First-principles data

Calculations on Si: silicon with 3 Cu added and 1 Si removed, in charge state +1, structure f1d308 with PBEsol yield a relative energy (starting structure = 0) of -0.36 eV.